- Ni2Si [P-62m]: r²SCAN+rVV10 density of electronic states g(E) within roughly 0.2 eV on either side of the Fermi level 0.316 states/eV per atom
- rhombohedral CrMo2TaO6 [R3]: r2SCAN (remark: doubtful) density 8.046 g/cc, average nearest-neighbor distance ⟨dNN⟩ 2.020 Å, lattice parameter a 4.850 Å, c-axis lattice parameter 15.83 Å, average Ta-site bond length (6 nearest neighbors) 2.119 Å
- zinc-blende ZnSe [F-43m], +3.6% shear strain between [110] and [001]: HSEsol calculated Eg^dir 2.160 eV [experimental value: unstrained ZnSe (F-43m): band gap 2.6 eV (300 K)]
- orthorhombic ScGe2 [Cmcm], -1% biaxial strain in the (001) plane: r2SCAN frequency of the lowest Γ-point optical mode (negative values denote imaginary frequencies) 87.95 cm⁻¹